PBE run on CoMnCS [Pmn2_1, No. 31] finished: density of states within about 0.2 eV of the Fermi energy = 0.606 states/eV per atom